Computed values

r²SCAN+rVV10 run on KLiO (space group #129) finished: field-gradient asymmetry (Vxx − Vyy)/Vzz at the Li nucleus = 0.00, ⁷Li QCC = 0.166 MHz
r²SCAN+rVV10 run on lithium calcium germanate (space group #121) finished: field-gradient asymmetry (Vxx − Vyy)/Vzz at the Li nucleus = 0.00, ⁷Li QCC = 0.295 MHz